formula, space group, case, theory, surface energy [J/m²]
Pr, P6_3/mmc, "(0001)-oriented surface, 8.3 Å film", DFT (PBEsol), 1.07